InGeS3, neutral Ge-on-S antisite (site 3 of 3) in a sheet, supercell size: 30 atoms by PBEsol (remark: doubtful) → electron affinity 4.74 eV
Cd3ZnS3Te [P3m1], (11-20) surface, 6.2 Å film by HSE06 → electron affinity 3.53 eV
trigonal MgCd2Zn3S6(10-10) surface [P31m, no. 157], 17.6-Å-thick slab by PBEsol → electron affinity 4.03 eV
monoclinic Rb2CdZn2O4(110) surface [C2/m, no. 12], 13.1-Å-thick slab by r2SCAN+D4 → electron affinity 2.06 eV
orthorhombic Sr2Pb(001) surface [Pnma, no. 62], 10.1-Å-thick slab by r2SCAN+SOC → electron affinity 2.55 eV
trigonal BaCa2Br6(11-20) surface [P-31m, no. 162], 14.7-Å-thick slab by HSE06 → electron affinity 2.27 eV
orthorhombic ordered Cd0.6Hg0.4S(100) surface [Imm2, no. 44], 8.3-Å-thick slab by HLE17 → electron affinity 5.40 eV
tetragonal ordered In0.2Al0.8Sb(100) surface [I-4m2, no. 119], 8.8-Å-thick slab by WC → electron affinity 3.94 eV
monoclinic Na3Tl2Br5(100) surface [C2/m, no. 12], 12.6-Å-thick slab by HSE03+SOC → electron affinity 2.96 eV
GeSi2 [I41/amd], (001) surface, 12.4 Å film, hydrogen-capped by r2SCAN → electron affinity 3.81 eV
rhombohedral Pb3SnS4(10-10) surface [R-3m, no. 166], 3.6-Å-thick slab by HSE06 → electron affinity 3.55 eV
trigonal SrInAlGe2(11-20) surface [P3m1, no. 156], 6.5-Å-thick slab by r2SCAN → electron affinity 3.95 eV
orthorhombic CsBeF3(001) surface [P2_12_12_1, no. 19], 19.4-Å-thick slab by HSE06 → electron affinity 0.46 eV
orthorhombic Cd2SnO4(110) surface [Pbam, no. 55], 9.7-Å-thick slab by r2SCAN+rVV10 → electron affinity 4.91 eV
HgI2, two-dimensional (2D) nanosheet by HSEsol → electron affinity 4.05 eV
monoclinic Hf2ZrS4Se2 [Cm, no. 8], two-dimensional (2D) nanosheet, 1-layer-thick film by r2SCAN+rVV10 → electron affinity 5.07 eV
tetragonal GeSiC(110) surface [I4_1md, no. 109], 4.7-Å-thick slab by rev-vdW-DF2 → electron affinity 3.26 eV
KMnF4 [P21/c], (010) surface, 7.7 Å film by BEEF-vdW → electron affinity 4.12 eV
monoclinic Hf2PtS3Se3 [Cm, no. 8], two-dimensional (2D) nanosheet, 1-layer-thick film by r2SCAN+D3(BJ) → electron affinity 4.76 eV
monoclinic CaIrO4(010) surface [P2_1/c, no. 14], 5.1-Å-thick slab by HSE12s → electron affinity 5.22 eV
triclinic CuTa2O6(100) surface [P-1, no. 2], 10.9-Å-thick slab by r2SCAN (remark: not the ground state) → electron affinity 5.02 eV
monoclinic RuBiSb(010) surface [P2_1/c, no. 14], 13.6-Å-thick slab by r2SCAN+rVV10 → electron affinity 4.57 eV
monoclinic Cs2PbSn2Te4(010) surface [C2/m, no. 12], 6.6-Å-thick slab by HSE03 → electron affinity 2.93 eV
hexagonal MgPbSSe(11-20) surface [P-6m2, no. 187], 9.9-Å-thick slab by r2SCAN → electron affinity 3.93 eV